DFT results

spinel Cd₂SiO₄ by HSE06 → computed VBM–CBM gap 2.9 eV
CaAuCl [R3̄m, no. 166] by r²SCAN → computed VBM–CBM gap 1.4 eV
BaLaPr₂Ni₄ [P2₁/m, no. 11], ISPIN = 1 by r²SCAN (remark: 4f levels left out) → computed VBM–CBM gap 0.0 eV
NbO₂Br [P4mm, no. 99] by HSE06 → computed VBM–CBM gap 2.8 eV
LuOAt [P4/nmm, no. 129] by HSE06+D3 → computed VBM–CBM gap 3.4 eV
LiBa₂CaBiI₄ [Cmc2₁, no. 36] by r²SCAN → computed VBM–CBM gap 1.1 eV
CuHg₂AlTe₄ [I4̄2m, no. 121] by HSE06 → computed VBM–CBM gap 1.0 eV
Rb₂SnCl₄ [Fmm2, no. 42] by HSE06 → computed VBM–CBM gap 3.4 eV